Calculated properties

According to DFT-PBEsol, the band of the rock of CH3 bonded to N (the 2nd highest in wavenumber of 3 such; one mode per cell) at the reacting site after the step O-H* + SiMe2(NMe2)2 → O-SiMe2(NMe2)* + HNMe2 on hydroxylated m-HfO<sub>2</sub>(-111) surface (OH coverage: 2.3 nm⁻² terminal, 2.3 nm⁻² bridging) (slab model with a cell area of 1.3 nm²) (remark: not checked against measurements; the product may have lower forms) has an infrared intensity (per cell, field normal to the surface) of 0.3 km/mol.
At the DFT-PBEsol level, a single tin adatom at a close-packed step of Rh(100) shows an energy at the step's foot relative to the terrace of -0.390 eV.
At the optB86b-vdW on r2SCAN geometries level, Cr on Mo's site in MoC [P-6m2] (remark: not checked against measurements) shows a solution energy (against bulk Cr and bulk Mo) of 0.66 eV.
At the transition-state theory on r2SCAN+rVV10 level, the reaction PH2C(CH3)3(g) → PHC(CH3)3* + H* (dissociative adsorption; PHC(CH3)3 goes to the In atom and H to the As atom) at two bonded surface atoms (bare In and bare As) on adsorbate-free InAs(110) (1.57 nm² simulation cell) (remark: this method missed its lab check on barriers) shows a log10 of the rate constant of crossing the barrier in s⁻¹ (from the adsorbed state, 400 °C) of 2.5, a log10 of the rate constant of crossing the barrier in s⁻¹ (from the adsorbed state, 550 °C) of 4.4 and a log10 of the rate constant of crossing the barrier in s⁻¹ (from the adsorbed state, 700 °C) of 5.7.